Calculated properties

[r²SCAN] amorphous GaZnO_x (Ga/Zn = 1/2), H atom (neighbours Zn at 1.66 Å (which has 3 O), Ga at 1.72 Å (5 O); nearest O at 2.53 and 2.60 Å) at interstitial H (charge -1; as H on metal; nearest metals Zn at 1.7 Å, Ga at 1.7 Å, Zn at 2.7 Å, Zn at 3.0 Å and Zn at 3.1 Å) (remark: such values missed their lab check, which had only other elements; a learned potential made the glass; usually not the lowest form at this charge): ²H quadrupole coupling C_Q (eQV_zz/h) = 0.074 MHz, quadrupolar asymmetry = 0.23